Simulation summary

Q: What does GW (G₀W₀@PBE) give for orthorhombic TiSi2O6 (No. 21)?
A: The calculated band gap is 7.04 eV.